Calculated properties

Compound  Symmetry  System  Theory  Result
InGa₂N₃  Cm  uniaxially strained by -2% along [010]  PBEsol  strain energy per atom 3.721 meV/atom; uniaxial tensile stress (negative in compression) -4.676 GPa
HfNbGe₄  F222  biaxial ε_∥ = +3%, (001) plane  PET-MAD-S 1.6 (machine-learned potential)  strain energy per atom 17.78 meV/atom; average in-plane stress (tensile positive) 5.338 GPa
α-LiAlO₂  -  biaxial ε_∥ = -1%, (0001) plane  SevenNet-0 (machine-learned potential)  strain energy per atom 2.264 meV/atom; average in-plane stress (tensile positive) -4.469 GPa
H₂CdO₂  P-3m1  biaxial ε_∥ = +0.5%, (0001) plane  PBE+D3(BJ)  strain energy per atom 0.187 meV/atom; average in-plane stress (tensile positive) 0.716 GPa
Ti₂CO₂  I-4m2  +2.4% biaxial strain in (110), no Poisson relaxation  PET-OMat-S+D3(BJ) (machine-learned potential)  strain energy per atom 7.409 meV/atom; average in-plane stress (tensile positive) 3.858 GPa
La₂ScAlO₆  I4/m  biaxial ε_∥ = +2%, (001) plane  PBE  strain energy per atom 8.366 meV/atom; average in-plane stress (tensile positive) 5.248 GPa
Rb6ClBr5  C2/m  +1% biaxial strain in the (100) plane, other dimensions held  PBEsol  strain energy per atom 0.709 meV/atom; average in-plane stress (tensile positive) 0.403 GPa
Hf₃ZrO₈  P-4m2  biaxial ε_∥ = -1.6%, (100) plane  PET-MAD-S 1.6 (machine-learned potential)  strain energy per atom 5.578 meV/atom; average in-plane stress (tensile positive) -5.272 GPa
CaMgSi  Pnma  biaxial ε_∥ = -0.75%, (001) plane  PET-MAD-S 1.6 (machine-learned potential)  strain energy per atom 0.904 meV/atom; average in-plane stress (tensile positive) -0.857 GPa
In2YAlN4  P3m1  +0.75% biaxial strain in the (0001) plane  PBE  strain energy per atom 0.999 meV/atom; average in-plane stress (tensile positive) 1.546 GPa
TaS2  -  sheet, +1.2% biaxial strain in its plane  PET-OMAD-S (machine-learned potential)  strain energy per atom 3.830 meV/atom; mean normal membrane stress (tension positive) 1.578 N/m
SiGe₂N₄  P2₁/m  biaxial ε_∥ = +1.5%, (001) plane  LDA  strain energy per atom 6.269 meV/atom; average in-plane stress (tensile positive) 5.845 GPa